formula	symmetry	system	experiment	functional	remark	result
tetragonal YScInN3	I4mm, No. 107	(110) surface, 4.7 Å thick layer	-	DFT-r2SCAN	-	EA 2.7 eV
VN	P63/mmc	-	VN (face-centred cubic, Fm-3m): density 6.13 g/cm³	DFT-PBE	-	unit-cell parameter a 2.751 angstrom; lattice parameter c 10.59 angstrom; density 6.215 g/cm³; nearest-neighbor distance averaged over all atoms 2.064 angstrom; minimum nearest-neighbour distance 2.060 angstrom
orthorhombic LiC	Immm, No. 71	Na_Li defect, 1 in every 16 substituted	-	HSE06@PBE	-	calculated maximum gap around the Fermi energy 4.655 eV; calculated energy gap between occupied and unoccupied states 4.655 eV
rhombohedral ordered InSe0.5S0.5	R3m, No. 160	two-dimensional structure, 3-layer stack	-	PBE0@PBE	-	calculated min. direct gap 2.185 eV
tetragonal ordered YSc0.5In0.5N2	I4/mmm, No. 139	v_Y^0 defect, calculated in a cell of 32 atoms	-	HSE03	doubtful	calculated maximum gap around the Fermi energy 0.214 eV; net spin magnetic moment per cell 3 μ_B
Mo4S3Se5	P3m1	neutral S vacancy (site 3 of 3), 36-atom cell	-	r2SCAN+D3(BJ)	-	average outward breathing displacement of the defect's nearest neighbours 0.017 angstrom; maximum change in position of a host atom 0.116 angstrom
stishovite (SiO2)	P42/mnm	(110) surface, 9.0 Å film	SiO2 (phase not stated): mean surface energy 0.287 J/m²	RPBE	doubtful: it includes the strain energy of another functional's geometry	γ_surf 0.9 J m-2
hexagonal NbWSe4	P-6m2, No. 187	Sb_W defect, 1 in every 4 substituted	-	DFT-r2SCAN	doubtful: the cells may differ in a second way, such as a distortion that only some of them made, so their differences needn't come from the stated change	DOS within ~0.4 eV of E_F 0.464 states/eV per atom
HgMgSeTe	R3m	In substituting for Hg, 14.3% In	-	DFT-PBEsol	-	unit-cell parameter a 4.421 angstrom; lattice parameter c 21.73 angstrom; mean dopant-site bond length (CN = 4) 2.760 angstrom; relative change in volume per atom 0.595 %
monoclinic ScBiSb2Se3Te3	Pm, No. 6	-	-	DFT-PBE	-	formation energy per atom -0.5 eV/atom
tetragonal CoNiSi4	P4/mmm, No. 123	(101) surface, 9.2 Å thick layer	-	DFT-PBEsol	-	E_vac − E_F 5.1 eV
orthorhombic Hf2ZrNbTi4Si8	Pmm2, No. 25	-	-	DFT-PBE	-	formation energy per atom -0.5 eV/atom
monoclinic Al2PCl2Br	P2/m, No. 10	Ti_Al defect (next to 2 Br, 1 Cl and 1 P), 1 in every 8 substituted	-	PBE+D3(BJ)	-	unit-cell parameter a 6.707 angstrom; b lattice parameter 3.754 angstrom; lattice parameter c 12.81 angstrom; mean dopant-site bond length (CN = 4) 2.416 angstrom; relative change in volume per atom 0.327 %
matlockite-type PbFBr	-	S_Br defect, 1 in every 8 substituted	-	DFT-PBE	-	net spin magnetic moment per cell 0.999 μ_B; largest atomic spin magnetic moment 0.388 μ_B
TaNbCo6	P4/mmm	-	-	PET-OMat-S (machine-learned potential)	-	C44 156.4 GPa
orthorhombic Fe3Ni	Cmmm, No. 65	(010) surface, 7.8 Å thick layer	-	DFT-PBEsol	-	E_vac − E_F 4.9 eV
orthorhombic CoNiB	Ima2, No. 46	(010) surface, 4.9 Å thick layer	-	DFT-PBEsol	-	E_vac − E_F 4.4 eV
orthorhombic Ti2HfCN2	Imm2, No. 44	(010) surface, 8.7 Å thick layer	-	DFT-PBEsol	-	DOS within ~0.2 eV of E_F 0.301 states/eV per atom
CsCl-type ScRh	-	(110) surface, 6.8 Å thick layer	-	DFT (LDA)	doubtful: it includes the strain energy of another functional's geometry	γ_surf 2.0 J m-2
monoclinic ZrGeSi4N8	Pm, No. 6	-	-	GFN1-xTB (tight binding)	doubtful: it relaxed to a cell whose proportions differ from the given one's by over 8%	calculated band gap 1.6 eV
tetragonal TiTaO4	I-4m2, No. 119	-	-	DFT-PBE	-	net magnetic moment μ 0.1 μB/atom
Sc2VN3	P-3m1	-	-	DFT-PBEsol	-	DOS within ~0.2 eV of E_F 0.291 states/eV per atom
Ga5AlN6	P3m1	O substituting for N (site 6 of 6), 5.56% O	-	DFT-PBE	-	calculated maximum gap around the Fermi energy 1.439 eV; calculated energy gap between occupied and unoccupied states 0.000 eV
trigonal HfMoCN	P3m1, No. 156	(11-20) surface, 8.9 Å thick layer	-	PET-OMat-S (machine-learned potential)	-	γ_surf 2.4 J m-2
tetragonal WGeSi	I4mm, No. 107	-	-	optB88-vdW	-	DOS within ~0.4 eV of E_F 0.195 states/eV per atom
Si4GeC3	P-43m	Sb substituting for Si, 1 in 16	-	PET-OMat-S (machine-learned potential)	-	energy of substitution 2.4 eV
cubic Y3AlN4	P-43m, No. 215	-	-	DFT-PBE	doubtful: it includes the strain energy of another functional's geometry	formation energy per atom -1.3 eV/atom
WNbS2Se2	P-6m2	neutral W interstitial, 24-atom cell, from the pure elements	-	PBE+D3(BJ)	-	energy of formation 1.4 eV
orthorhombic PtSi	Pnma, No. 62	Al_Si defect, 1 in every 16 substituted	-	DFT-PBE	-	energy of substitution -0.9 eV
monoclinic ordered InSe0.75S0.25	C2/m, No. 12	-	-	r2SCAN+D3(BJ)	-	unit-cell parameter a 34.34 angstrom; b lattice parameter 3.984 angstrom; lattice parameter c 6.897 angstrom; density 5.228 g/cm³; nearest-neighbor distance averaged over all atoms 2.600 angstrom; conventional unit cell angle β 101.3 °
W3SiC4	P-43m	-	-	PET-OMat-S (machine-learned potential)	-	K_0 235 GPa
orthorhombic ordered W0.5Mo0.5	Cmmm, No. 65	-	-	DFT-PBE	-	DOS within ~0.2 eV of E_F 0.537 states/eV per atom; average v_F 7.568 10⁵ m/s